## Zr$_{3}$TaPt$_{2}$Ge$_{4}$ (space group Cm)
vdW-DF3-opt2 results
formation energy: -0.73 eV per atom